Calculated properties

compound  space group  method  remark  formation energy per atom [eV/atom]
Cr3Bi2  R-3m  PET-OMat-S (machine-learned potential)  -  0.46
Sb2SiO5  Cmc2_1, No. 36  DFT-r2SCAN  doubtful: it relaxed to a cell whose proportions differ from the given one's by over 8%  -1.95
MoPt2-type CrNi2  -  DFT (LDA)  -  -0.06
CrSbF6  R-3, No. 148  DFT-r2SCAN  -  -2.70
ScSb3Se2Te4  Pm, No. 6  r²SCAN+D3(BJ)  -  -0.56
Sn4Ge7Si  P3m1, No. 156  GAM  doubtful: it includes the strain energy of another functional's geometry  0.16
Cu2Hg2In2Te3S3  P1, No. 1  DFT-PBEsol  -  -0.27
CsCd4P3  P4/mmm, No. 123  PET-OMat-S (machine-learned potential)  -  -0.20
Sr2Ga3Al4Si  P-4m2  DFT-PBEsol  -  -0.33
MgNi2In  P6_3/mmc, No. 194  DFT (LDA)  doubtful: it includes the strain energy of another functional's geometry  -0.20
BaIn4Bi2  C2/m, No. 12  DFT-PBEsol  -  -0.25
YHfSb  P4/nmm  DFT-r2SCAN  -  -0.86
MnRhPtAl  F-43m, No. 216  AM05  doubtful: it includes the strain energy of another functional's geometry  -0.63
VNi2Al3  P4/mmm, No. 123  optB88-vdW  -  -0.52
Sn4Te4SSe3  Cm  rVV10  -  -0.20
InAl3B2As6  P3m1, No. 156  r²SCAN+D4  -  -0.16